Compound & Space group & Case & Theory & Largest atomic spin magnetic moment [Bohr magnetons] \\
\hline
LaNi2S4 & I41/a & spins alternating (110) planes & HSE06 hybrid DFT & 1.131 \\